Pt-doped Rh(111) (one substitutional dopant, site 2.2 Å below the surface)
functional: rev-vdW-DF2
height of the platinum atom over the uppermost atoms of the pristine surface: -2.15 Å
off-center displacement of Pt: 0.00 Å
closest platinum–rhodium contact distance: 2.69 Å
net charge on platinum (Bader partitioning): -0.22 e
max. host atom displacement: 0.03 Å